Simulation summary

Q: What does N12-SX give for the (010) surface of Ag2Zn2TeO6 (C2/m) (4.6 Å film)?
A: The theoretical smallest direct gap is 2.884 eV.

Task: estimate the hybrid DFT (HSE06) result for the (1 0 0) Li₂SrSnSe₄ surface (I4̄2m, tetragonal) (10.5 Å slab).
Answer: theoretical E_gap 2.9 eV

Task: estimate the r2SCAN+SOC result for Sb substituting for Si in Sc2Rh5B2Si (P4/mbm) (1 in 4).
Answer: substitution energy 1.1 eV

Q: What does PET-OMat-S (machine-learned potential) give for MnCo4Ge6 (I-42m) (remark: without LO-TO splitting)?
A: The highest Γ-point phonon frequency is 338 cm^-1.

Q: What does r2SCAN+D3(BJ)-ATM give for the (0 1 0) Cs₂SrZn₂S₄ surface (C2/m, monoclinic) (8.1 Å slab)?
A: The conduction band minimum below the vacuum level is 2.1 eV.

Q: What does hybrid DFT (HSE06) give for TiCu2Ag6 (Immm)?
A: The theoretical E_gap is 0.0 eV.

Q: What does DFT (PBEsol) give for a neutral Hf vacancy in HfTiO4 (P21) (24-atom cell)?
A: The theoretical largest energy gap near the Fermi level is 2.140 eV and the theoretical E_LUMO − E_HOMO is 0.041 eV.
In experiments on HfTiO4 (orthorhombic, Pbcn), the optical gap is 3.42 eV (film, annealed, indirect allowed transition, XPS Hf:Ti 0.38:0.62, optical absorption).

Q: What does DFT (LDA) give for the (1 0 0) Zr₆MoAg surface (C2/m, monoclinic) (7.0 Å slab) (remark: doubtful: it includes the strain energy of another functional's geometry)?
A: The γ_surf is 1.8 J/m^2.

Q: What does EAM (force field) give for the (001) surface of Au2Cu (I4/mmm) (21.9 Å film)?
A: The γ_surf is 1.2 J/m^2.

Task: estimate the PBEsol+DMFT result for the (0 0 1) NaFeGe₂O₆ pyroxene surface (10.5 Å slab) (remark: not the ground state).
Answer: maximum long-time d-shell magnetic moment in the paramagnetic phase 4.737 μB and largest instantaneous d-shell moment m_inst 4.761 μB

Task: estimate the DFT (PBEsol) result for antimony replacing tantalum (SbTa) in TaMoN (P4/nmm, tetragonal) (on 1 of 8 sublattice sites).
Answer: N(E) within ~0.4 eV of EF 0.300 states/eV per atom

Task: estimate the DFT (r2SCAN) result for the (10-10) surface of Ca3ZnAl3Sn2 (P-62m) (12.6 Å film).
Answer: mean nearest-neighbor separation 2.873 Å, separation of the film's two opposite outermost atomic planes 11.40 Å and shortest interatomic contact 2.763 Å

Q: What does DFT (LDA) give for the (0 0 1) aluminum surface (12.0 Å slab)?
A: The N(E) within ~0.2 eV of EF is 0.430 states/eV per atom.

Task: estimate the hybrid DFT (HSE06) result for a neutral Hf vacancy in Hf2TaNbC4 (I4/mmm) (32-atom cell).
Answer: N(E) within ~0.4 eV of EF 0.202 states/eV per atom

Q: What does DFT (PBEsol) give for a film with its surfaces parallel to the (112̄0) planes of ZrTa₂WC₄ (thickness ≈ 8 Å)?
A: The vacuum work function is 4.0 eV.

Task: estimate the DFT (LDA) result for a neutral In vacancy (site 6 of 6) in In9Ga2Sn (Pmmm) (24-atom cell).
Answer: N(E) within ~0.4 eV of EF 0.468 states/eV per atom